aqueous conversion of [Bi(H2O2)(OH)(H2O)4]²⁺ (distorted pentagonal pyramidal, singlet, ligand bound by 1 OH, protonated at O and coordinated O) to [Bi(HO2)(H2O)7]²⁺ (dodecahedral, singlet, ligand bound by 1 O, protonated at O), balanced by liquid water; ligand, in any protonation state: peroxide; PBE0-D3(BJ)/SMD//B3LYP-D4 with no outer waters (remark: not checked against measurements); standard-state Gibbs free energy change (25 °C): 7.5 kJ/mol
aqueous conversion of [Cu(CH2N5)2(H2O)3] (square pyramidal, doublet, ligand bound by 2 ring N) to [Cu(CH2N5)2(H2O)4] (octahedral, doublet, ligand bound by 2 ring N), balanced by liquid water; ligand, in any protonation state: 5-aminotetrazolate; ωB97M-V/SMD//B3LYP-D4 with no outer waters (remark: not checked against measurements); standard-state Gibbs free energy change (25 °C): 9.4 kJ/mol
the aqueous conversion of [Zr(C2O4)(H2O)6]²⁺ (dodecahedral, singlet, ligand bound by 2 carboxyl O) to [Zr(C2O4)(H2O)7]²⁺ (capped square antiprismatic, singlet, ligand bound by 2 carboxyl O), balanced by liquid water; ligand, in any protonation state: oxalate; LC-ωPBE-D3(BJ)/SMD//B3LYP-D4 with no outer waters (remark: not checked against measurements); standard-state Gibbs free energy change (25 °C): 39.2 kJ/mol
aqueous conversion of [Ca(HO2)(H2O)6]⁺ (distorted dodecahedral, singlet, ligand bound by 1 O and 1 OH, protonated at coordinated O) to [Ca(HO2)(H2O)5]⁺ (pentagonal bipyramidal, singlet, ligand bound by 1 O and 1 OH, protonated at coordinated O), balanced by liquid water; ligand, in any protonation state: peroxide; r2SCAN-D4/SMD//B3LYP-D4 with no outer waters (remark: not checked against measurements); standard-state Gibbs free energy change (25 °C): -3.6 kJ/mol
aqueous conversion of [CeCl(OH)(H2O)6]²⁺ (dodecahedral, singlet) to [CeCl(OH)(H2O)5]²⁺ (capped trigonal prismatic, singlet), equation balanced using liquid H2O; PBE0-D3(BJ)/SMD//B3LYP-D4 with no outer waters (remark: not checked against measurements); standard-state Gibbs free energy change (25 °C): 1.5 kJ/mol
aqueous conversion of [YCl(H2O)7]²⁺ (dodecahedral, singlet) to [YCl(H2O)6]²⁺ (capped octahedral, singlet), equation balanced using liquid H2O; PBE0-D3(BJ)/SMD//B3LYP-D4 with no outer waters (remark: not checked against measurements); standard-state Gibbs free energy change (25 °C): 4.8 kJ/mol
aqueous conversion of [Ca(H2PO4)(H2O)7]⁺ (dodecahedral, singlet, ligand bound by 1 phosphoryl O, protonated at phosphoryl O ×2) to [Ca(H2PO4)(H2O)6]⁺ (capped trigonal prismatic, singlet, ligand bound by 1 phosphoryl O, protonated at phosphoryl O ×2), balanced by liquid water; ligand, in any protonation state: phosphate; LC-ωPBE-D3(BJ)/SMD//B3LYP-D4 with no outer waters (remark: not checked against measurements); standard-state Gibbs free energy change (25 °C): -10.6 kJ/mol
aqueous conversion of [Cu(OH)2(H2O)3] (square pyramidal, doublet) to [Cu(OH)2(H2O)2] (square planar, doublet), equation balanced using liquid H2O; ωB97M-V/SMD//B3LYP-D4 with no outer waters (remark: not checked against measurements); standard-state Gibbs free energy change (25 °C): -0.5 kJ/mol
aqueous conversion of [Mn(C6H5O7)(H2O)4]⁻ (octahedral, sextet, ligand bound by 2 carboxyl O, protonated at alcohol O) to [Mn(C6H5O7)(H2O)3]⁻ (octahedral, sextet, ligand bound by 1 alcohol OH and 2 carboxyl O, protonated at coordinated alcohol O), balanced by liquid water; ligand, in any protonation state: citrate; r2SCAN-D4/SMD//B3LYP-D4 with no outer waters (remark: not checked against measurements); standard-state Gibbs free energy change (25 °C): -18.0 kJ/mol
conversion of singlet octahedral [AlCl2(OH)(H2O)3] to singlet trigonal bipyramidal [AlCl2(OH)(H2O)2] in aqueous solution, equation balanced using liquid H2O; ωB97M-V/SMD//B3LYP-D4 with no outer waters (remark: not checked against measurements); standard-state Gibbs free energy change (25 °C): -2.6 kJ/mol
conversion of singlet octahedral [Mg(OH)2(H2O)4] to singlet trigonal bipyramidal [Mg(OH)2(H2O)3] in aqueous solution, equation balanced using liquid H2O; ωB97M-V/SMD//B3LYP-D4 with 12 explicit outer waters and a learned potential's vibrations (remark: not checked against measurements; unsure by about 10 kJ/mol); standard-state Gibbs free energy change (25 °C): 2.0 kJ/mol
aqueous conversion of [Si(C2H4NO2)(OH)3] (trigonal bipyramidal, singlet, ligand bound by 1 O on N and 1 carbonyl O, protonated at amide N) to [Si(C2H4NO2)(OH)3] (tetrahedral, singlet, ligand bound by 1 O on N, protonated at amide N), ligand, in any protonation state: acetohydroxamate; LC-ωPBE-D3(BJ)/SMD//B3LYP-D4 with no outer waters (remark: not checked against measurements); standard-state Gibbs free energy change (25 °C): 8.6 kJ/mol
aqueous conversion of [VOF2(H2O)3] (octahedral, doublet) to [VOF2(H2O)2] (trigonal bipyramidal, doublet), equation balanced using liquid H2O; ωB97M-V/SMD//B3LYP-D4 with 12 explicit outer waters and a learned potential's vibrations (remark: not checked against measurements; unsure by about 10 kJ/mol); standard-state Gibbs free energy change (25 °C): 19.0 kJ/mol
aqueous conversion of [MoCl2(OH)4]²⁻ (octahedral, triplet) to [MoOCl2(OH)2]²⁻ (trigonal bipyramidal, singlet), equation balanced using liquid H2O; PBE0-D3(BJ)/SMD//B3LYP-D4 with no outer waters (remark: not checked against measurements); standard-state Gibbs free energy change (25 °C): 18.6 kJ/mol
conversion of singlet octahedral [AlF(OH)(H2O)4]⁺ to singlet trigonal bipyramidal [AlF(OH)(H2O)3]⁺ in aqueous solution, equation balanced using liquid H2O; r2SCAN-D4/SMD//B3LYP-D4 with no outer waters (remark: not checked against measurements); standard-state Gibbs free energy change (25 °C): 13.1 kJ/mol
the aqueous conversion of [Cu(C2H8N2)(H2O)]⁺ (distorted trigonal planar, singlet, ligand bound by 2 amine N) to [Cu(C2H8N2)(H2O)2]⁺ (tetrahedral, singlet, ligand bound by 2 amine N), balanced by liquid water; ligand, in any protonation state: ethylenediamine; r2SCAN-D4/SMD//B3LYP-D4 with no outer waters (remark: not checked against measurements); standard-state Gibbs free energy change (25 °C): 7.3 kJ/mol
aqueous conversion of [Ga(NH3)3(H2O)3]³⁺ (octahedral, singlet) to [Ga(NH3)3(H2O)2]³⁺ (trigonal bipyramidal, singlet), equation balanced using liquid H2O; r2SCAN-D4/SMD//B3LYP-D4 with no outer waters (remark: not checked against measurements); standard-state Gibbs free energy change (25 °C): 21.5 kJ/mol
the aqueous conversion of [Ge(C3H2O4)2(H2O)2] (octahedral, singlet, ligand bound by 4 carboxyl O) to [Ge(C3H3O4)2(OH)2(H2O)] (trigonal bipyramidal, singlet, ligand bound by 2 carboxyl O, protonated at carboxyl O ×2), balanced by liquid water; ligand, in any protonation state: malonate; ωB97M-V/SMD//B3LYP-D4 with no outer waters (remark: not checked against measurements); standard-state Gibbs free energy change (25 °C): 18.5 kJ/mol
aqueous conversion of [Ru(CH3N5)2(OH)2(H2O)2]⁺ (octahedral, doublet, ligand bound by 2 ring N, protonated at ring N ×2) to [Ru(CH2N5)(CH3N5)(OH)(H2O)3]⁺ (octahedral, doublet, ligand bound by 2 ring N, protonated at ring N), balanced by liquid water; ligand, in any protonation state: 5-aminotetrazolate; PBE0-D3(BJ)/SMD//B3LYP-D4 with no outer waters (remark: not checked against measurements); standard-state Gibbs free energy change (25 °C): 21.3 kJ/mol
aqueous conversion of [Mg(HO2)(OH)(H2O)3] (trigonal bipyramidal, singlet, ligand bound by 1 O, protonated at O) to [Mg(H2O2)(OH)2(H2O)2] (trigonal bipyramidal, singlet, ligand bound by 1 OH, protonated at O and coordinated O), balanced by liquid water; ligand, in any protonation state: peroxide; ωB97M-V/SMD//B3LYP-D4 with no outer waters (remark: not checked against measurements); standard-state Gibbs free energy change (25 °C): 3.3 kJ/mol
aqueous conversion of [In(C3H4N2)(H2O)5]³⁺ (octahedral, singlet, ligand bound by 1 ring N, protonated at ring N) to [In(C3H4N2)(H2O)7]³⁺ (dodecahedral, singlet, ligand bound by 1 ring N, protonated at ring N), balanced by liquid water; ligand, in any protonation state: imidazole; LC-ωPBE-D3(BJ)/SMD//B3LYP-D4 with no outer waters (remark: not checked against measurements); standard-state Gibbs free energy change (25 °C): 49.1 kJ/mol
aqueous conversion of [PbCl(H2O)3]⁺ (distorted seesaw, singlet) to [PbCl(H2O)4]⁺ (square pyramidal, singlet), equation balanced using liquid H2O; ωB97M-V/SMD//B3LYP-D4 with no outer waters (remark: not checked against measurements); standard-state Gibbs free energy change (25 °C): 6.5 kJ/mol
the aqueous conversion of [Co(OH)3(H2O)3] (octahedral, singlet) to [Co(OH)3(H2O)2] (trigonal bipyramidal, quintet), balanced by liquid water; ωB97M-V/SMD//B3LYP-D4 with no outer waters (remark: not checked against measurements); standard-state Gibbs free energy change (25 °C): -3.0 kJ/mol
aqueous conversion of [In(C5HF6O2)(H2O)4]²⁺ (octahedral, singlet, ligand bound by 2 carbonyl O) to [In(C5HF6O2)(H2O)5]²⁺ (pentagonal bipyramidal, singlet, ligand bound by 2 carbonyl O), balanced by liquid water; ligand, in any protonation state: hexafluoroacetylacetonate; ωB97M-V/SMD//B3LYP-D4 with no outer waters (remark: not checked against measurements); standard-state Gibbs free energy change (25 °C): 11.4 kJ/mol
the aqueous conversion of [MoO(O2)3]²⁻ (roughly pentagonal bipyramidal, singlet, ligand bound by 6 O) to [MoO(HO2)(O2)2(OH)]²⁻ (pentagonal bipyramidal, singlet, ligand bound by 5 O, protonated at O), balanced by liquid water; ligand, in any protonation state: peroxide; r2SCAN-D4/SMD//B3LYP-D4 with no outer waters (remark: not checked against measurements); standard-state Gibbs free energy change (25 °C): 22.4 kJ/mol
aqueous conversion of [Cd(C2H4NO2)(H2O)4]⁺ (octahedral, singlet, ligand bound by 1 amine N and 1 carboxyl O) to [Cd(C2H4NO2)(H2O)5]⁺ (octahedral, singlet, ligand bound by 1 amine N), balanced by liquid water; ligand, in any protonation state: glycinate; PBE0-D3(BJ)/SMD//B3LYP-D4 with no outer waters (remark: not checked against measurements); standard-state Gibbs free energy change (25 °C): 27.3 kJ/mol
aqueous conversion of [RuF4(OH)(H2O)]²⁻ (octahedral, doublet) to [RuF4(OH)]²⁻ (square pyramidal, quartet), equation balanced using liquid H2O; LC-ωPBE-D3(BJ)/SMD//B3LYP-D4 with no outer waters (remark: not checked against measurements); standard-state Gibbs free energy change (25 °C): 34.3 kJ/mol
aqueous conversion of [CdCl(OH)(H2O)3] (distorted trigonal bipyramidal, singlet) to [CdCl(OH)(H2O)] (T-shaped, singlet), equation balanced using liquid H2O; r2SCAN-D4/SMD//B3LYP-D4 with no outer waters (remark: not checked against measurements); standard-state Gibbs free energy change (25 °C): 12.0 kJ/mol
the aqueous conversion of [Ta(C3H2O4)(C3H3O4)(OH)2(H2O)] (distorted octahedral, singlet, ligand bound by 3 carboxyl O, protonated at carboxyl O) to [Ta(C3H2O4)(C3H3O4)(OH)2] (octahedral, singlet, ligand bound by 4 carboxyl O, protonated at carboxyl O), balanced by liquid water; ligand, in any protonation state: malonate; PBE0-D3(BJ)/SMD//B3LYP-D4 with no outer waters (remark: not checked against measurements); standard-state Gibbs free energy change (25 °C): -17.1 kJ/mol
the aqueous conversion of [MoO3F2(H2O)]²⁻ (octahedral, singlet) to [MoO3F2]²⁻ (trigonal bipyramidal, singlet), balanced by liquid water; ωB97M-V/SMD//B3LYP-D4 with 12 explicit outer waters and a learned potential's vibrations (remark: not checked against measurements; unsure by about 10 kJ/mol); standard-state Gibbs free energy change (25 °C): 19.0 kJ/mol
the aqueous conversion of [Co(HPO4)(H2O)5]⁺ (octahedral, singlet, ligand bound by 1 phosphoryl O, protonated at phosphoryl O) to [Co(H2PO4)(OH)(H2O)4]⁺ (octahedral, singlet, ligand bound by 1 phosphoryl O, protonated at phosphoryl O ×2), balanced by liquid water; ligand, in any protonation state: phosphate; PBE0-D3(BJ)/SMD//B3LYP-D4 with no outer waters (remark: not checked against measurements); standard-state Gibbs free energy change (25 °C): -8.5 kJ/mol
aqueous conversion of [FeF2(OH)(H2O)3]⁻ (octahedral, quintet) to [FeF2(OH)(H2O)]⁻ (tetrahedral, quintet), equation balanced using liquid H2O; ωB97M-V/SMD//B3LYP-D4 with 12 explicit outer waters and a learned potential's vibrations (remark: not checked against measurements; unsure by about 10 kJ/mol); standard-state Gibbs free energy change (25 °C): 28.0 kJ/mol